Calculated properties

compound; method; result; experimental value
(110) GaAs substrate covered with 3 atomic planes of MgS followed by Ag; PBE; "energy barrier for electrons 1.41 eV; log10 DOS at mid-gap 12.49 per eV and cm²; work per unit area to separate the interface into two free surfaces 0.880 J/m²"; -
Y₃Si₅/Si interface with 1/3 ML Sn in plane 1 and a doping concentration of 2 × 10²⁰ cm⁻³; PBE; "energy barrier for electrons 0.0571 eV; work per unit area to separate the interface into two free surfaces 2.62 J/m²; depth of the Fermi level in the slab's own bands 0.00 eV; log10 of the p-type specific contact resistivity -8.17 Ω cm²"; -
(110) GaAs substrate covered with 2 atomic planes of ZnSe followed by Al; r²SCAN; energy barrier for electrons 1.00 eV; -
Al contact on Ge(110) with 3 monolayers of AlP in between; PBE; "energy barrier for electrons 0.989 eV; log10 DOS at mid-gap 13.14 per eV and cm²; work per unit area to separate the interface into two free surfaces 1.65 J/m²"; -
Sc3Si5 on Si, Ca first, 2/3 B in plane 2, doped to 3 × 10²⁰ cm⁻³; LDA; "energy barrier for electrons 0.494 eV; work per unit area to separate the interface into two free surfaces 2.37 J/m²; depth of the Fermi level in the slab's own bands 0.021 eV; log10 of the p-type specific contact resistivity -9.18 Ω cm²"; -
(110) GaP substrate covered with 2 atomic planes of AlP followed by Pd; r²SCAN; energy barrier for electrons 1.71 eV; -
Rh overlayer separated from the (110) face of GaP by 2 silicon planes; r²SCAN; energy barrier for electrons 1.48 eV; -
Pt on Si(110); LDA; "energy barrier for electrons 0.733 eV; work per unit area to separate the interface into two free surfaces 6.75 J/m²; index of interface behavior S 0.097"; Pt on Si: Schottky barrier for electrons 0.9 eV (300 K)
Pt on 3-plane ZnS on Ge(110); r²SCAN; energy barrier for electrons 0.839 eV; -
(110) GaP substrate covered with 1 atomic planes of AlP followed by Ti; PBE; "energy barrier for electrons 1.53 eV; work per unit area to separate the interface into two free surfaces 3.27 J/m²; index of interface behavior S 0.11"; -
Ti on 1-plane Si on GaP(110); r²SCAN; energy barrier for electrons 1.19 eV; -
Ag contact on Ge(110) with 3 monolayers of BeTe in between; LDA; "energy barrier for electrons 0.768 eV; work per unit area to separate the interface into two free surfaces 1.31 J/m²; index of interface behavior S 0.20"; -